* LiAs3O8 [C2/m], interstitial H: the study of a defect in DD-RSH-CAM (with r2SCAN+rVV10's lattice and size correction) DD-RSH-CAM defect formation energy of the +1 hydrogen interstitial at the valence band edge (relative to gaseous H₂) -3.23 eV